{"formula": "WH₂Br₃ + H₂ → WH₃Br₂ + HBr TS (protolysis, gas phase)", "case": "doublet pathway", "xc": "ωB97X-D3(BJ)", "d(H–Br) of the forming bond [Å]": 1.47, "H–Br Mayer bond order (forming bond)": 0.81}